crystal, space group, functional, result, measured
Ni6Fe2Hf9, P-31m, r²SCAN, maximum local magnetic moment 1.38 μB; magnetization 0.00 T; unsigned degree of spin polarisation at EF 0.0 %; FM stabilisation energy against the most favourable competing order -24 meV per magnetic atom, -
BiBr3 (bismuth(III) bromide), Cmcm, r2SCAN+D4, theoretical density 6.19 g/cc; E_compound − E_competing phases 38 meV per atom, "BiBr3 (P21/c): density = 5720 kg/m³, or 5.72 g/cm³ (298 K)"
ordered Cs1.5Na0.5Br, P-3m1, HSE, calculated VBM–CBM gap 0.00 eV, -
UB, C2/m, GGA-PBE, average volume per atom 13.3 A^3/atom, -